Calculated properties

compound, symmetry, case, theory, remark, result
SiI3CH3* decomposition to SiI2CH3* + I* on the Si termination of C49-TiSi2(021) in the a < c < b cell setting, -, -, RPBE//rev-vdW-DF2, "the reactant is unbound in this method, so this means little", energy barrier for the surface reaction from the adsorbed initial state 0.29 eV
pair of neutral P and Ar atoms in vacuum, -, "lowest-energy state found, separate α and β spatial orbitals", scalar-relativistic r2SCAN, -, net unpaired electron count at an internuclear distance of 1 Å 1; net unpaired electron count at an internuclear distance of 1.1 Å 1; net unpaired electron count at an internuclear distance of 1.2 Å 1; net unpaired electron count at an internuclear distance of 1.3 Å 1; net unpaired electron count at an internuclear distance of 1.4 Å 1; net unpaired electron count at an internuclear distance of 1.5 Å 1
unmodified HfO2(-111) in the monoclinic phase, -, "ordered monolayer of the thiol C2H6S (R-SH → RS* + H*, R = ethyl, H* on a surface anion), molecules packed at 4.58 per nm², 2 to a cell", BEEF-vdW on rev-vdW-DF2 geometries, "not checked against measurements; protons moved, so the layer isn't quite the equation's product", "average reaction energy per adsorbate (uncoated surface and gas as reference, negative = favourable) -0.88 eV"
CF3C(O)CO/Rh(211), -, -, rev-vdW-DF2, -, "Bader charge on the adsorbate (net) -0.82 e; adsorbate-induced work function change, one adsorbate per 1.07 nm² 0.56 eV; highest-frequency harmonic mode of the adsorbate 1395 cm-1"
gaseous LaCl2(OMe), -, -, PBE0-D3(BJ), -, "molecular dipole 4.60 D; HOMO energy, E_HOMO -8.16 eV; calculated energy difference between the LUMO and the HOMO 6.14 eV; zero-point energy (ZPE) 111.5 kJ mol⁻¹; standard molar entropy S°_m(298 K) 408 J/(mol K); harmonic vibrational frequency of the most intense IR band 1157 cm-1"
bare W(110), -, "reaction Zr(NMe2)4 → Zr(NMe2)3* + NMe2* (Zr(NMe2)4 = tetrakis(dimethylamido)zirconium), 1.13 nm² cell", r2SCAN+rVV10, this method missed its lab check on barriers; a higher saddle may lie on the way; crowded by its periodic images, "E_TS − E_IS, with the adsorbed state as initial state (IS) 0.45 eV; transition-state energy referenced to the reactants at infinite separation -3.72 eV"
"In-Ga-Zn oxide (amorphous, 5:1:3 metal atomic ratio)", -, "Zn atom (neighbours O at 1.88, 1.97, 1.98 and 2.17 Å; nearest metal In at 2.90 Å; 3.97 Å from the defect) at interstitial H (charge +1; as a hydroxyl; nearest metals In at 2.5 Å, In at 2.5 Å, In at 3.0 Å, In at 3.0 Å and In at 3.0 Å)", DFT (r2SCAN), such values missed their lab check; a learned potential made the glass, C_Q (e²qQ/h) of ⁶⁷Zn 46.2 MHz; quadrupolar asymmetry parameter η_Q 0.45
gaseous ZnCl2(C2H4), -, -, PBE0-D3(BJ), -, "molecular dipole 3.64 D; HOMO energy, E_HOMO -8.52 eV; calculated energy difference between the LUMO and the HOMO 6.56 eV; zero-point energy (ZPE) 145.0 kJ mol⁻¹; standard molar entropy S°_m(298 K) 381 J/(mol K); harmonic vibrational frequency of the most intense IR band 1034 cm-1"
monoclinic gallium(III) oxide, -, "Co replacing Ga (Co_Ga), charge -1, spin 3/2, on the Ga site with 6 O at a mean 2.00 Å, about Cs symmetry, nucleus: Ga with 4 O at 1.84 Å, 3.44 Å from the atom with the most spin, mean of 2 alike", PBEsol on HSE06 geometries, the isotropic part lacks core polarization, isotropic hf interaction constant a of ⁶⁹Ga 3.29 MHz; axial hyperfine coupling constant b of ⁶⁹Ga (with A∥ = a + 2b) 0.37 MHz
"AlMe2Cl adsorbed on Ge(100)-(2×1), with one Cl on each dimer atom", -, "coverage 0.78 per nm², intact", r2SCAN+rVV10, "not checked against measurements; counts from the monomer, though the vapour can be largely dimers; at best metastable, as a reacted form is lower in r2SCAN+rVV10", "electronic adsorption energy ΔE_ads, exothermic negative -0.57 eV"
surface reaction RhCl(CO)2* + AlCl3* ⟶ AlCl4* + Rh(CO)2* on the Al/Rh-terminated RhAl(110) slab, -, -, RPBE//rev-vdW-DF2, "a lower path, on which other bonds change too, may exist; only an estimate, as no saddle converged", activation energy relative to the separately adsorbed reactants 0.19 eV
gas-phase reaction CH3CH2CH2CH3 → 2 C2H5, -, -, a collision-limit estimate on PBE0-D3(BJ) with Lindemann falloff, not checked against measurements, log10 of the upper-bound first-order rate constant (s⁻¹) at 300 °C under 100 Pa of N2 -11.4
"InGaZnO4 (amorphous, quench rate = 270 K/ps)", -, "Zn atom (bonded to 3 O; to 4 O without the defect; 2.18 Å from the defect) at an O vacancy holding two H (charge +2; as one H on metal and a hydroxyl; the missing O was bonded to 2 In, 1 Ga and 1 Zn; nearest metals Ga at 1.7 Å, Zn at 2.2 Å, In at 2.3 Å, In at 2.3 Å and In at 3.7 Å)", DFT (r2SCAN), "not checked against measurements; a learned potential made the glass; without the cell's charged background, about 0.2 eV higher per unit of positive charge; with the core hole its sign may differ", "ΔE_B(Zn 1s, initial state) with respect to the pristine-film Zn average 1.21 eV; defect-induced initial-state shift in the Zn 1s binding energy of the same atom 1.17 eV"
a-Al2O3 with a surface OH coverage of 7.2 per nm², -, "reaction [C2H5O]* + MoO2Cl2 → Cl* + [C2H5O]MoO2Cl at a full inhibitor layer of ethanol (bound by EtOH + OH* → C2H5O* + H2O; 5.4 per nm²), less one molecule per cell,, 1.11 nm² periodic slab model", r2SCAN+rVV10, one patch of a glass that a learned potential made; the slab has a lower form, interatomic distance between the reacting molybdenum and oxygen atoms at the transition state 1.94 Å; interatomic distance between the reacting chlorine and aluminum atoms at the transition state 2.43 Å; interatomic distance between the reacting molybdenum and chlorine atoms at the transition state 2.61 Å; interatomic distance between the reacting oxygen and aluminum atoms at the transition state 2.67 Å
"XeF2 adsorbed on dried amorphous SiO2, with strained, exposed Si and 1.4 free OH per nm²", -, "coverage 0.69 per nm², reacted: split into XeF (on O) and F (on Si), 1 Xe-F bond opened", RPBE-D3//r2SCAN+rVV10, "the same calculation in r2SCAN+rVV10 missed its lab check; one small patch, and a learned potential made the glass; the surface is metastable, as it has a lower form; other products may be lower", "reactive chemisorption energy, gas-phase reference (negative = exothermic) -2.92 eV"
reaction HCl* → Cl* + H* on Si-terminated ZrSi2(021) (axes c < a < b), -, -, r2SCAN+rVV10//rev-vdW-DF2, the same calculation in rev-vdW-DF2 missed its lab check; the saddle is mainly another motion than the bond's breaking, energy barrier for the surface reaction from the adsorbed initial state 0.05 eV; transition-state energy referenced to the vapor-phase reactant -0.19 eV
"model native oxide of W: a-WO3, 4.1 OH nm⁻²", -, "H2O adsorbed on a full inhibitor layer of acetic acid (bound by AcOH + OH* → C2H3O2* + H2O; 3.4 per nm²), lateral cell area 1.46 nm², under 10 Pa of gas", transition-state theory on rev-vdW-DF2//r2SCAN+rVV10, r2SCAN+rVV10 missed its lab check on layers' densities and losses; one patch of a glass that a learned potential made, "lg θ_eq for molecular adsorption at 250 °C, with no reactions considered -5.2"
interstitial H in amorphous In-Ga-Zn oxide (In:Ga:Zn = 3:1:1), -, "168-atom sample no. 7, Fermi level at the conduction band minimum, against ½H2", hybrid DFT (HSE06), a learned potential made the glass; not checked against measurements, "formation energy of the energetically most favourable site, charge +1 -1.46 eV; minimum E_form over sites (q = -1, non-hydride structures omitted at q = -1) 0.88 eV; ΔE_f of OH adjacent to two trapped electrons at its lowest-energy site (q = -1) 0.15 eV"
pair of neutral Mg and Sc atoms in vacuum, -, lowest-lying electronic state obtained, scalar-relativistic r2SCAN, -, E_HOMO at R = 1.6 Å -2.89 eV; E_HOMO at R = 1.8 Å -3.37 eV; E_HOMO at R = 2 Å -3.43 eV; E_HOMO at R = 2.2 Å -3.40 eV; E_HOMO at R = 2.4 Å -3.47 eV; E_HOMO at R = 2.6 Å -3.38 eV
hydrogen interstitial defect in amorphous In-Ga-Zn oxide of metal composition In:Ga:Zn = 10:1:1, -, averaged over sites, HSE06 (relaxed in HSE06) + transition-state theory with r2SCAN prefactors, a learned potential made the glass; not checked against measurements; in r2SCAN it would probably ionise first at some sites, "log10 of the jump rate in Hz at 100 °C, lowest-barrier H hop between metal neighbours, charge state -1 1.9; log10 of the jump rate in Hz at 250 °C, lowest-barrier H hop between metal neighbours, charge state -1 5.1; log10 of the jump rate in Hz at 400 °C, lowest-barrier H hop between metal neighbours, charge state -1 6.9"
ditantalum nitride, "P-31m, No. 162", "Li impurity, Δμ_i ≤ 0 and vacancy E_f ≥ 0 as the only bounds on the rich limits, no limits from other compounds", RPBE on r2SCAN geometries, the same calculation in r2SCAN missed its lab check, "Ta-rich equilibrium activation enthalpy of diffusion via V_Ta, with its most stable site as the zero of energy 5.43 eV; equilibrium activation energy Q for diffusion via Ta vacancies in the N-rich limit, measured from its lowest-energy site 4.26 eV"
4H-silicon carbide, -, "B replacing C (B_C), 4H polytype, charge -1, on the C site with 4 Si at 1.89 Å, atom: Si with 3 C at 1.90 to 1.91 Å and 1 B at 1.91 Å, 1.9 Å from the defect", HSE06 ΔSCF on r2SCAN geometries, such values missed their lab check; the frozen core may make Si's shifts 10 to 20% too large, Si 2p BE shift referenced to the same crystallographic site in the pristine host -1.19 eV; Si 2p core-level binding energy shift relative to the average over Si sites in the perfect crystal -1.17 eV
monoclinic ZrO2 (P21/c), -, "polar-phase (001) in-plane lattice, ε_∥ = -3%, this phase in its lowest-energy epitaxial orientation", DFT-LDA, not checked against measurements, "mean static dielectric constant at fixed strain 18.3; static permittivity normal to the film at fixed strain, with its long axis along the film's normal and its twofold axis in the film's plane 15.6; one third of the trace of the optical dielectric tensor 5.35; smallest principal component of the clamped static dielectric tensor 15.5; intermediate principal low-frequency dielectric constant at constant strain, ionic plus electronic 19.1; ε_max^S (static, largest principal value) 20.5"
amorphous Ga-Zn oxide (Ga:Zn = 1:2), -, "Zn atom (bonded to 4 O; 3.02 Å from the defect) at an O vacancy holding two H (charge 0; as two H on metals; the missing O was bonded to 2 Ga and 1 Zn; nearest metals Ga at 1.8 Å, Zn at 2.0 Å, Zn at 2.5 Å, Zn at 2.6 Å and Zn at 3.5 Å)", DFT (r2SCAN), such values missed their lab check; a learned potential made the glass; includes a lasting rearrangement of the glass, C_Q (e²qQ/h) of ⁶⁷Zn 12.9 MHz; quadrupolar asymmetry parameter η_Q 0.83
gas-phase dissociative electron attachment e⁻ + Zn(NEt2)2 → Zn(NEt2) + NEt2⁻, -, -, r2SCAN-D4//ωB97X-D3(BJ), not checked against measurements, thermochemical threshold at 0 K 2.33 eV
anatase TiO2, -, "(100) film at +0.5% biaxial strain, space group Imma, the ideal anatase cell's axes", DFT-LDA, the same calculation in r2SCAN+rVV10 missed its lab check; r2SCAN+rVV10 missed a lab check of how strain shifts anatase's soft mode, frequency of the soft mode polarized along a 250 cm-1; b-axis soft-mode frequency 229 cm-1; soft-mode frequency along the c axis 342 cm-1; soft-mode fraction of the ionic dielectric constant along a 0.73; soft-mode fraction of the ionic dielectric constant along b 0.79; soft-mode share of the c-axis lattice permittivity 1
amorphous In-Ga oxide (In:Ga = 3:1), -, "O atom (bonded to 3 In; 1.81 Å from the defect) at interstitial H (charge -1; as a hydroxyl; nearest metals In at 2.5 Å, In at 2.5 Å, In at 2.8 Å, In at 3.0 Å and In at 3.1 Å)", HSE06 on r2SCAN geometries, "such values missed their lab check; a learned potential made the glass; it may ionize in a larger cell; metals trap two of the electrons, and in HSE06 such forms are almost never as stable as charge +1; includes a lasting rearrangement of the glass", NQCC C_Q for ¹⁷O 4.90 MHz
"thermal ALD of Al3Ti on Al-terminated Al3Ti(110) from TiCpCl3, then AlCl3, then H2", -, "doses: 10 Pa for 2 s then 100 Pa for 10 s then 100 Pa for 10 s, with 5 s purges", a mean-field microkinetic model on r2SCAN+rVV10//rev-vdW-DF2 (worse than guessing on published processes), "this model missed its lab check; the model has no sink for the precursor's carbon, so any that stays limits growth; no growth of Al3Ti, with solid TiC favoured; that may be false, as this functional puts deposition too far uphill", net number of Al atoms deposited per unit area per cycle at 100 °C 0.00 atoms/nm²; net number of Ti atoms deposited per unit area per cycle at 100 °C 0.00 atoms/nm²; net number of Al atoms deposited per unit area per cycle at 200 °C 0.00 atoms/nm²; net number of Ti atoms deposited per unit area per cycle at 200 °C 0.00 atoms/nm²
Cu2O(100) with 5.6 bridging OH/nm² (model of native copper oxide), -, "reaction H2 → H* + H*, 1.43 nm² periodic slab model", r2SCAN+rVV10, -, "d_TS(H–O) of the bond formed in the reaction 1.11 Å; d_TS(H–Cu) of the bond formed in the reaction 1.53 Å; H-H distance at the transition state, for a bond that the reaction breaks 1.19 Å; lower bound on the imaginary frequency of the transition state 209 cm-1"
V_O with 2 added F near the a-HfO2/a-In3GaZn2O8 interface, -, at a depth of 2.9 Å in amorphous In3GaZn2O8 from interface 1, hybrid DFT (HSE06), one site in one model; includes a wider rearrangement of the stack; a lower structure may be missing; not checked against measurements, "E_b relative to 2 free F atoms (positive if bound), E_F at the VBM of a-In3GaZn2O8 4.23 eV; energy required to remove 2 F as free atoms, with E_F at the mid-gap of amorphous In3GaZn2O8 6.49 eV; binding energy of 2 F relative to free atoms (positive = bound), with the Fermi level at the conduction band minimum of amorphous In3GaZn2O8 8.75 eV"
Co(PF3)* → Co* + PF3* on the Co(0001) surface, -, -, optB88-vdW//rev-vdW-DF2, this method puts whole depositions too far uphill; a bond is so stretched that an adsorbate may be little more than its pieces; a ligand is bound by another atom than usual, "surface reaction energy ΔE, each adsorbate in its own cell -0.09 eV"
Ag segregated at the Σ9 (114)[1-10] symmetric tilt grain boundary in fcc Cu, -, one segregated atom for every 1.08 nm² of boundary, DFT (r2SCAN), only its sign was checked against measurements, "Δ(2γ_int) per solute atom in the Rice-Wang model, solute in the as-cleaved position (negative = embrittling) -0.15 eV; change in ideal work of separation per area, solute remaining where cleavage leaves it -0.02 J/m²"